| formula | space group | case | method | remark | effective mass of electrons [m₀] |
|---|---|---|---|---|---|
| Al6N5P | Cm | - | rev-vdW-DF2 | - | 0.31 |
| orthorhombic SiSe2 | Ibam | +0.75% biaxial strain in the (001) plane | r2SCAN+rVV10 | - | 0.68 |
| beta-K2SO4-type dibarium silicate | - | at 1.5 gigapascals | r2SCAN+D3(BJ) | - | 0.67 |
| B2NP | R3m | - | GFN1-xTB (tight binding) | - | 0.70 |
| GeO6Si2 | C2 | ε_biax = -4.5% in the (001) plane | GLLB-SC | - | 0.56 |
| GeSb2S2Te2 | R3m | - | rVV10 | doubtful | 0.19 |
| CsPt2Se3 | R-3m | constrained to the CsPt2S3 lattice | BLYP | - | 0.43 |
| BaSrTi2O6 | P4/mmm | - | vdW-DF | - | 0.59 |
| ordered In0.25Al0.75N | P3m1 | - | DFT (PBE) | - | 0.25 |
| LiAgB2H8 | P3m1 | - | DFT (PBEsol) | - | 0.67 |
| HfO5W | Pmn2_1 | - | DFT (r2SCAN) | - | 0.83 |
| Al2LaO6Y | P-3m1 | - | DFT (r2SCAN) | - | 0.41 |